Au$_3$Lu in #59 was studied in r²SCAN, where its net magnetic moment μ equals 0.0 μB per atom. Within r²SCAN, SrRh2O4 in Pmmn is found to have a net magnetic moment μ of 0.0 μB per atom. Within r²SCAN, Ga$_3$Dy in #166 (remark: 4f moments left out) is found to have a net magnetic moment μ of 0.0 μB per atom. Within r²SCAN, Zr$_3$MgN$_4$ in #221 is found to have a net magnetic moment μ of 0.0 μB per atom. Fe$_9$Sc$_2$Th in #166 was studied in r²SCAN, where its net magnetic moment μ equals 1.5 μB per atom. Mo$_7$Cu$_{16}$O$_{32}$Te in #23 was studied in r2SCANh, where its net magnetic moment μ equals 0.0 μB per atom. Sr2AgCd in Amm2 was studied in r2SCAN+rVV10, where its net magnetic moment μ equals 0.0 μB per atom. Pt$_2$TiMg in #123 was studied in r2SCAN+rVV10 (remark: the magnetic order is undecided), where its net magnetic moment μ equals 0.0 μB per atom. Within HSE06, Cu2MgSiSe4 in Pmn21 is found to have a net magnetic moment μ of 0.0 μB per atom. Within vdW-DF3-opt2, BiAgO$_2$ in #11 is found to have a net magnetic moment μ of 0.0 μB per atom. Hg$_5$I$_2$ in #12 was studied in r²SCAN, where its net magnetic moment μ equals 0.0 μB per atom. Within r²SCAN, ReSi$_{17}$N$_{24}$ in #6 is found to have a net magnetic moment μ of 0.0 μB per atom. ZnPd$_4$Si in #26 was studied in r²SCAN, where its net magnetic moment μ equals 0.0 μB per atom. BiPd$_5$Mg$_2$ in #55 was studied in r²SCAN, where its net magnetic moment μ equals 0.0 μB per atom. PdLaSb$_2$ in #129 was studied in r2SCAN+rVV10, where its net magnetic moment μ equals 0.0 μB per atom. Within r²SCAN, InRh$_2$La$_2$ in #127 is found to have a net magnetic moment μ of 0.0 μB per atom. SmNiSi3 in Cmmm was studied in r²SCAN (remark: 4f moments left out), where its net magnetic moment μ equals 0.0 μB per atom. Ba4MgTa10O30 in Imm2 was studied in HSE06, where its net magnetic moment μ equals 0.0 μB per atom. In$_2$HgCu$_2$S$_5$ in #20 was studied in r²SCAN, where its net magnetic moment μ equals 0.0 μB per atom. DyFeO3 in Pnma was studied in r²SCAN (remark: 4f moments left out), where its net magnetic moment μ equals 0.0 μB per atom. CdKAsO$_4$ in #148 was studied in r²SCAN, where its net magnetic moment μ equals 0.0 μB per atom. Within r2SCANh, Sr4Mg4HgCo3(PO4)8 in P1 (remark: the magnetic order is undecided) is found to have a net magnetic moment μ of 0.1 μB per atom. Zn$_4$MgTe$_5$ in #156 was studied in r2SCAN+rVV10, where its net magnetic moment μ equals 0.0 μB per atom. MoGaO$_2$ in #13 was studied in r²SCAN, where its net magnetic moment μ equals 0.0 μB per atom.